Computed values

Calculations on VPbO₂S (P4/mmm) with GGA-PBE yield a D(E) averaged from about 0.2 eV below to about 0.2 eV above EF of 0.309 states/eV per atom, a spin polarisation near the Fermi level of 84.70 % and a maximum local spin moment of 1.064 μB.
With r²SCAN, we obtain for IrRhAl (Pmmm) (remark: doubtful) a D(E) averaged from about 0.2 eV below to about 0.2 eV above EF of 0.980 states/eV per atom.
With DFT-LDA, we obtain for NiCo₄Ge (P6̄m2) a D(E) averaged from about 0.2 eV below to about 0.2 eV above EF of 1.454 states/eV per atom, a spin polarisation near the Fermi level of -66.10 % and a maximum local spin moment of 1.383 μB.
With GGA-PBE, we obtain for LaAl2TiO6 (P3m1) a D(E) averaged from about 0.2 eV below to about 0.2 eV above EF of 0.226 states/eV per atom.
With GGA-PBEsol, we obtain for CuNi2O3 (P-3m1) a D(E) averaged from about 0.2 eV below to about 0.2 eV above EF of 0.472 states/eV per atom, a spin polarisation near the Fermi level of 65.61 % and a maximum local spin moment of 1.257 μB.
Calculations on VW₄N₅ (I4/m) with DFT-LDA yield a D(E) averaged from about 0.2 eV below to about 0.2 eV above EF of 0.564 states/eV per atom, a spin polarisation near the Fermi level of 54.79 % and a maximum local spin moment of 1.637 μB.
Calculations on ScY (P6̄m2) with GGA-PBEsol yield a D(E) averaged from about 0.2 eV below to about 0.2 eV above EF of 1.958 states/eV per atom and a ⟨vF⟩ of 2.361 10⁵ m/s.
With LAK, we obtain for TaSbS₅ (I4mm) a D(E) averaged from about 0.2 eV below to about 0.2 eV above EF of 0.429 states/eV per atom.
With PBEsol+D3(BJ), we obtain for InSb (R-3m) (at 2 GPa) a D(E) averaged from about 0.2 eV below to about 0.2 eV above EF of 0.527 states/eV per atom and a ⟨vF⟩ of 12.95 10⁵ m/s.
With GGA-PBEsol, we obtain for B2 AlRu (under biaxial strain of +2% in the (111) plane, other dimensions fixed) a D(E) averaged from about 0.2 eV below to about 0.2 eV above EF of 0.823 states/eV per atom, a ⟨vF⟩ of 5.399 10⁵ m/s, an elastic strain energy of 16.58 meV per atom and a mean in-plane stress (negative in compression) of 9.545 GPa.
Calculations on MoZrN₂ (P6̄m2) with GGA-PBEsol yield a D(E) averaged from about 0.2 eV below to about 0.2 eV above EF of 0.257 states/eV per atom and a ⟨vF⟩ of 2.571 10⁵ m/s.
With GGA-PBEsol, we obtain for ordered Hf₀.₅Zr₀.₅N (P6̄m2) a D(E) averaged from about 0.2 eV below to about 0.2 eV above EF of 0.759 states/eV per atom and a ⟨vF⟩ of 3.105 10⁵ m/s.
With DFT-LDA, we obtain for HfMoN2 (P-6m2) (-3% uniaxial strain along [1-100], other dimensions held) a D(E) averaged from about 0.2 eV below to about 0.2 eV above EF of 0.263 states/eV per atom and a ⟨vF⟩ of 2.855 10⁵ m/s.
Calculations on Co2FeCd (Fm-3m) (on the lattice of Co2FeAl) with revPBE yield a D(E) averaged from about 0.2 eV below to about 0.2 eV above EF of 0.803 states/eV per atom, a ⟨vF⟩ of 2.834 10⁵ m/s, a spin polarisation near the Fermi level of -52.55 % and a maximum local spin moment of 2.660 μB.
Calculations on In₄Ta₃Zr₃ (Amm2) with rev-vdW-DF2 yield a D(E) averaged from about 0.2 eV below to about 0.2 eV above EF of 0.811 states/eV per atom.
With PW91, we obtain for NbTaCN (P3m1) (under biaxial strain of -1.2% in the (0001) plane) a D(E) averaged from about 0.2 eV below to about 0.2 eV above EF of 0.583 states/eV per atom.
With GGA-PBE, we obtain for Ni₂Pt (P2₁/m) (non-spin-polarized) a D(E) averaged from about 0.2 eV below to about 0.2 eV above EF of 2.542 states/eV per atom and a total energy minus that of the run with ferromagnetic starting moments of 54.90 meV per Ni atom.
Calculations on ordered Ga₀.₅In₀.₅As₀.₅Sb₀.₅ (C2/m) (at a pressure of 4 GPa) with GGA-PBE yield a D(E) averaged from about 0.2 eV below to about 0.2 eV above EF of 0.363 states/eV per atom.
Calculations on SnCr₃P (P4̄2₁m) with GGA-PBEsol (remark: doubtful) yield a D(E) averaged from about 0.2 eV below to about 0.2 eV above EF of 0.643 states/eV per atom, a spin polarisation near the Fermi level of 34.37 % and a maximum local spin moment of 2.105 μB.
Calculations on NaAs (P4/mmm) with PBE+D3 yield a D(E) averaged from about 0.2 eV below to about 0.2 eV above EF of 0.293 states/eV per atom and a ⟨vF⟩ of 11.11 10⁵ m/s.
Calculations on IrPt3Si4 (Pm) (-3% uniaxial strain along [001]) with LAK yield a D(E) averaged from about 0.2 eV below to about 0.2 eV above EF of 0.194 states/eV per atom.
Calculations on PdPtSi₂ (P2₁/m) (uniaxial [100] strain of -1%) with PW91 yield a D(E) averaged from about 0.2 eV below to about 0.2 eV above EF of 0.235 states/eV per atom.
Calculations on Hf₂CH (R3̄m) with GGA-PBEsol yield a D(E) averaged from about 0.2 eV below to about 0.2 eV above EF of 0.484 states/eV per atom and a ⟨vF⟩ of 4.392 10⁵ m/s.
With WC, we obtain for Mo₂N (R3̄m) a D(E) averaged from about 0.2 eV below to about 0.2 eV above EF of 0.559 states/eV per atom and a ⟨vF⟩ of 4.171 10⁵ m/s.
With r²SCAN, we obtain for Pt₈MoHf (P1̄) (uniaxial [001] strain of +2.4%) a D(E) averaged from about 0.2 eV below to about 0.2 eV above EF of 0.973 states/eV per atom.
With PBE+D3(BJ), we obtain for CuPb₂CdO₄ (Pmm2) (at a pressure of 6 GPa) a D(E) averaged from about 0.2 eV below to about 0.2 eV above EF of 0.146 states/eV per atom, a spin polarisation near the Fermi level of 39.36 % and a maximum local spin moment of 0.431 μB.
Calculations on Ni₂PdFe₂Mn (Cm) (under biaxial strain of +2.4% in the (001) plane, other dimensions fixed) with GGA-PBEsol yield a D(E) averaged from about 0.2 eV below to about 0.2 eV above EF of 0.747 states/eV per atom, a spin polarisation near the Fermi level of -40.99 %, a maximum local spin moment of 3.407 μB and a mean in-plane stress (negative in compression) of 8.886 GPa.
With r²SCAN, we obtain for Nb₂C (P3̄m1) (under biaxial strain of -1% in the (0001) plane) a D(E) averaged from about 0.2 eV below to about 0.2 eV above EF of 0.319 states/eV per atom, an elastic strain energy of 4.585 meV per atom and a mean in-plane stress (negative in compression) of -5.260 GPa.
With r²SCAN, we obtain for Si₅C₃Ge₂ (Imm2) (under biaxial strain of +2% in the (001) plane) a D(E) averaged from about 0.2 eV below to about 0.2 eV above EF of 0.083 states/eV per atom and a mean in-plane stress (negative in compression) of 4.229 GPa.
Calculations on Al₃CuCo (I4mm) (under biaxial strain of -1% in the (001) plane) with GGA-PBE yield a D(E) averaged from about 0.2 eV below to about 0.2 eV above EF of 0.431 states/eV per atom, an elastic strain energy of 1.489 meV per atom and a mean in-plane stress (negative in compression) of -1.261 GPa.
With PBEsol+SOC, we obtain for InBSb₂ (Cm) a D(E) averaged from about 0.2 eV below to about 0.2 eV above EF of 0.444 states/eV per atom.
With GGA-PBEsol, we obtain for CuHfTiBi3 (Pmm2) a D(E) averaged from about 0.2 eV below to about 0.2 eV above EF of 0.709 states/eV per atom.